First-principles data

## pristine monoclinic HfO$_{2}$($\bar{1}$11), surface Hf atom (bonded to 6 O, and to C of the adsorbate; 1.1 Å below the adsorbate-free surface's top heavy atom) beside intact adsorbed CO, coverage 0.76 per nm²
r2SCAN+rVV10 results
shortest Hf–O bond length: 2.05 angstrom
longest Hf–O bond: 2.27 angstrom
Hf–C bond length to the adsorbate: 2.50 angstrom